Simulation summary

crystal	space group	system	functional	remark	result
amorphous InGaZnO4	-	O atom (bonded to 1 Ga and 3 Zn; 3.24 Å from the defect) at interstitial H (charge -1; as a hydroxyl; nearest metals Ga at 2.2 Å, Ga at 2.5 Å, Ga at 2.7 Å, Zn at 2.8 Å and In at 3.0 Å)	HSE06 on r²SCAN geometries	such values missed their lab check; a learned potential made the glass; metals trap two of the electrons, and in HSE06 such forms are almost never as stable as charge +1; includes a lasting rearrangement of the glass	nuclear quadrupole coupling constant C_Q of ¹⁷O 3.72 MHz
amorphous SiO2 of ordinary density, built by bond switching	-	one CO2 molecule, at one cell's lowest site, centred 2.98 Å from the nearest atom of the undisturbed glass, closest contact O to O 2.85 Å, at rest	r²SCAN+rVV10	the glass is a bond-switching model	highest harmonic frequency of the guest (host atoms fixed) 2410 cm-1; 2nd highest harmonic normal-mode frequency of the gas species with the glass network fixed 1350 cm-1; 3rd highest harmonic vibrational wavenumber of the guest in the rigid glass 640 cm-1; 4th highest harmonic eigenfrequency of the guest with the glass immobilised 630 cm-1; 5th highest harmonic eigenfrequency of the guest with the glass immobilised 110 cm-1; 6th highest harmonic eigenfrequency of the guest with the glass immobilised 80 cm-1
vitreous ZrSiO4	-	reaction Si-O + H2O → Si-OH + H-O of one molecule with one Si-O bond, at one 1.64 Å bond picked for a low transition state, with the attacked Si bonded to 4 O, and the leaving O to 1 Si and 2 Zr at angles of 100° and 137° to the bond, in the product	r²SCAN+rVV10	a learned potential made the glass; other bonds change too; the attacked bond doesn't fully break	QTAIM charge of the attacked Si center 3.24 e; net Bader charge on the departing O -1.42 e; q_Bader(O of the molecule) -1.44 e; net atomic charge of the transferred H from Bader analysis 0.65 e
the reaction CH2CHC(O)CHCHCHCH* + O* → CH2CHC(O)CHCHCHC* + OH* on Ni(111)	-	-	harmonic transition-state theory on RPBE//rev-vdW-DF2	close to its periodic image, so may depend on the cell's size	log10 of the forward rate coefficient in s⁻¹ per surface site at 200 °C, for unit coverages of the reactants 0.1; log10 of the forward rate coefficient in s⁻¹ per surface site at 300 °C, for unit coverages of the reactants 2.5; log10 of the forward rate coefficient in s⁻¹ per surface site at 400 °C, for unit coverages of the reactants 4.1; log10 of the reverse rate constant in s⁻¹ at 300 °C, per site at unit coverages 4.0
gas-phase reaction BH2Br → BHBr + H	-	-	PBE0-D3(BJ)	-	B-L bond length in the reactant (L = leaving ligand, bound through H) 1.188 Å; total Mayer-Wiberg bond order to the leaving ligand 0.97; relaxed force constant of the dissociating bond 390 N/m; QTAIM charge of the leaving ligand in the reactant -0.62 e; electronic dissociation energy with fragments kept at their geometries in the reactant 443 kJ mol⁻¹
decomposition of surface-bound CH3NH to surface-bound CH3 and NH on aluminum-terminated RuAl(100)	-	-	r²SCAN+rVV10//rev-vdW-DF2	not checked against measurements	reaction energy at infinite separation of the adsorbed species 0.06 eV
gaseous PbO2	-	name: lead dioxide	CCSD(T)//ωB97X-D3(BJ)	not checked against measurements	vertical IE 10.79 eV; adiabatic ionisation potential (AIP) for forming the rearranged cation 7.62 eV; vertical electron affinity 1.00 eV; EA_adiab 2.14 eV; vertical detachment energy (VDE) of the anion 3.16 eV
Ru(0001), with a quarter layer of O in hcp hollows (2×2)	-	O atom (bonded to H and S; donating an H bond to O) of intact adsorbed MeSO3H, coverage 0.99 per nm²	r²SCAN ΔSCF on r²SCAN+rVV10 geometries	its lab check passed, but had no case like this; at best metastable, as a reacted form is lower	EB(O 1s) (EF = 0, calibrated to one experimental line) 533.08 eV
wurtzite AlN	P63mc	B on Al's site next to Ge on Al's site, in its lowest form at each charge	HSE06	its two charges lie on unlike sites or axes; not checked against measurements	(1-/1+) transition level above the valence band 4.49 eV; pressure derivative of the (+1/-1) level position above the valence-band maximum 41 meV/GPa; pressure coefficient of the (+1/-1) transition level relative to the conduction band, as depth below the CBM 3 meV/GPa
non-crystalline SiCN hydrogenated to 39 at.% H (cell formula Si36N22C28H54)	-	reaction Si-C + CH3OH → Si-OCH3 + H-C of one molecule with one Si-C bond, at one 1.92 Å bond picked for a low transition state, with the attacked Si bonded to 2 N and 2 C, and the leaving C to 1 H and 3 Si at angles of 93°, 102° and 146° to the bond	rev-vdW-DF2 on r²SCAN+rVV10 geometries	not checked against measurements; the glass is a bond-switching model	relative energy ΔE of the reactant complex (free gas + empty glass = 0) -0.58 eV
the aqueous conversion of [Cd(HO2)(H2O)5]⁺ (octahedral, singlet, ligand bound by 1 O, protonated at O) to [Cd(H2O2)(OH)(H2O)4]⁺ (octahedral, singlet, ligand bound by 1 OH, protonated at O and coordinated O)	-	balanced by liquid water; ligand, in any protonation state: peroxide	ωB97M-V/SMD//B3LYP-D4 with no outer waters	not checked against measurements; a structure keeps a stray imaginary mode	standard ΔG at 25 °C -0.9 kJ mol⁻¹
Si(OH)3-CH3 + H2O reaction (aqueous, NH3-assisted, Si-C cleavage, low-k OSG cluster model)	-	3 further explicit waters, etchant at 1 mol/L, associative path	PBE0-D3(BJ)/SMD//B3LYP-D4	this method missed its lab check	complexation free energy at 25 °C (reactant complex minus separated reactants) 8.0 kJ mol⁻¹; ΔG‡(TS1) vs. separated reactants (Si–O formation + H transfer, 25 °C) 66.3 kJ mol⁻¹; free energy ΔG of the reaction intermediate referenced to infinitely separated reactants (adduct, 25 °C) 66.2 kJ mol⁻¹; ΔG(isolated reactants → transition state 2) for Si–C cleavage accompanied by H transfer at 25 °C 158.2 kJ mol⁻¹; Gibbs free energy change from the separated reactants to the product complex at 25 °C -71.2 kJ mol⁻¹
gas-phase reaction SnI4 + H2S → SnI3(SH) + HI	-	-	transition-state theory on r²SCAN-D4//PBE0-D3(BJ)	not checked against measurements; the barrier from the reactants' complex may be much higher	log10 of the rate per molecule in s⁻¹ at a co-reactant partial pressure of 100 Pa and 200 °C -5.6; log10 of the rate per molecule in s⁻¹ at a co-reactant partial pressure of 100 Pa and 300 °C -4.0; log10 of the rate per molecule in s⁻¹ at a co-reactant partial pressure of 100 Pa and 400 °C -2.9
reaction MoHCp2* → MoH(Cp)* + (Cp)* on Mo(321)	-	-	harmonic transition-state theory on r²SCAN+rVV10//rev-vdW-DF2	the same calculation in rev-vdW-DF2 missed its lab check on barriers	log10(kf/s⁻¹) at 200 °C 10.6; log10(kf/s⁻¹) at 300 °C 11.0; log10(kf/s⁻¹) at 400 °C 11.3; log10 of the reverse rate constant in s⁻¹ at 300 °C, per site at unit coverages 4.4
Si4O5N2 on (001)-oriented Si	-	Si dangling bond (backed by three Si, a model of the Pb1 centre) near the interface, 1.0 Å into the Si from interface 2, total charge 0, reaction: Si• + H2 → Si-H + H	RPBE + transition-state theory with a kT/h prefactor	one path at one site in one model; the released atom ends up bonded, not free; the same calculation in HSE06 missed its lab check	log10 kf (kf in s⁻¹, ZPE-corrected) at 125 °C 3.6; log10 kf (kf in s⁻¹, ZPE-corrected) at 400 °C 7.6; log10(k_rev/s⁻¹) with zero-point energy correction at 125 °C 8.9; log10(k_rev/s⁻¹) with zero-point energy correction at 400 °C 10.7
amorphous 5:1:6 indium-gallium-zinc oxide	-	O atom (bonded to 2 In, 1 Ga and 1 Zn; 2.63 Å from the defect) at an O vacancy holding one H (charge -1; as H on metal; the missing O was bonded to 3 In; nearest metals In at 1.9 Å, In at 2.2 Å, In at 2.4 Å, In at 2.5 Å and Ga at 3.6 Å)	r2SCAN	not checked against measurements; a learned potential made the glass; it may ionize in a larger cell; metals trap two of the electrons, and in HSE06 such forms are almost never as stable as charge +1; includes a lasting rearrangement of the glass; without the cell's charged background, about 0.2 eV higher per unit of positive charge; with the core hole its sign may differ	O 1s XPS binding energy shift (initial-state approximation) referenced to the mean of all O sites in the defect-free film 0.53 eV; initial-state O 1s core-level binding energy shift relative to the same atom in the defect-free structure 0.17 eV